| Formula | System | Theory | Remark | Result |
|---|---|---|---|---|
| low-cristobalite SiO₂(101) carrying 4.9 single (Q³) SiOH groups per 100 Å² | reaction O-GaEt2* + H2O2 → O-GaEt(OOH)* + C2H6 (co-reactant's ligand exchange; following O-H* + GaEt3 → O-GaEt2* + C2H6; the grafted Ga is bonded to one O and one OH of the surface), A_cell = 1.63 nm² | HSE06-D3(BJ)//r²SCAN+rVV10 | not checked against measurements; includes a rearrangement of the surface | reactant E_ad (negative for exothermic adsorption) -0.79 eV |
| amorphous HfO2 on amorphous InGa3Zn2O8 | In atom (bonded to 6 O at 2.03 to 2.39 Å; 0.9 Å from the defect's centre; 2.3 Å into the amorphous InGa3Zn2O8 from the interface) at a Ga vacancy with added H (charge +1; spin moment 1 μB; 1.4 Å into the amorphous InGa3Zn2O8 from the interface) in a stack | HSE06 ΔSCF | atoms' shifts narrowly missed their lab check; one small model of the interface; the mean of any spin-split line; includes a wider rearrangement of the stack; atoms move off their sites; the passivant doesn't stay bonded at the defect | In 3d core-level shift relative to the same atom in the defect-free structure 0.12 eV |